Calculated properties

conversion of adsorbed Mo(NH2)I3 to adsorbed Mo(HI)(NH)I2 on Mo/N-terminated β-Mo2N(001) | RPBE//rev-vdW-DF2 (remark: this method puts whole depositions too far uphill; the program warned about an electronic state; close to its periodic image, so may depend on the cell's size; a bond is so stretched that an adsorbate may be little more than its pieces) | reaction energy at infinite separation of the adsorbed species: 1.93 eV
α-cristobalite SiO2(101) with 4.9 single silanols per nm², reaction O-AlEt2* → O-Al(CH2CH2)* + C2H6 (hydrogen transfer between ligands; following O-H* + AlEt3 → O-AlEt2* + C2H6; the grafted Al is bonded to one O and one OH of the surface), 1.63 nm² cell | ωB97M-V//r2SCAN+rVV10 (remark: not checked against measurements) | ΔE to the non-interacting products (reaction energy): 1.93 eV | E_rxn, adsorbed final state, no desorption: 1.64 eV | desorption energy E_des (gaseous product): 0.28 eV
clean TiN(100), reaction [C4H9S]* + WCl5 → Cl* + [C4H9S]WCl4 at a full inhibitor layer of butanethiol (bound by BuSH → C4H9S* + ½ H2; 5.6 per nm²), less one molecule per cell,, surface cell area 1.78 nm² | r2SCAN+rVV10 (remark: not checked against measurements; other bonds change too; the reference layer relaxed to a lower form) | energy of the separated products relative to the separated reactants: 0.03 eV
cyclo[CCH(O)CH2CH2CCHCHCH]* + O* → cyclo[C(O)CCHCHCHCCH2CH2]* + OH* on Rh(211) | RPBE//rev-vdW-DF2 (remark: not checked against measurements) | reaction energy at infinite separation of the adsorbed species: -0.40 eV